First-principles data

Co substituting for Cu at the (112)[1-10] symmetric tilt grain boundary in θ-CuAl2 (one solute atom per 0.83 nm²) was studied in RPBE (remark: not checked against measurements), where its segregation energy at the most stable site, relative to a substitutional site in bulk CuAl2 (negative = favorable segregation) equals -0.50 eV.